Computed values

bare Cu(111), inhibitor layer of hexamethyldisilazane (bound by SiMe3(NHSiMe3) → Si2C6H18N* + ½ H2), 1.48 nm² cell
functional: r2SCAN+rVV10
remark: this method missed its lab check on layers' densities and losses; the full layer is unfavourable at 200 °C and 100 Pa; this layer may not form
reaction energy per additional molecule on increasing the coverage from 2 to 2.7 nm⁻²: 0.15 eV
reaction energy per additional molecule on increasing the coverage from 2.7 to 3.4 nm⁻²: 2.06 eV